compound  system  theory  shortest Zn–N distance around Zn (×4) [Å]  radial force constant k_r between Zn and each of its 4 nearest N neighbours [eV/Å²]
GaN  zinc dopant on a gallium site, defect charge of -1  DFT (PBEsol)  2.01  5.3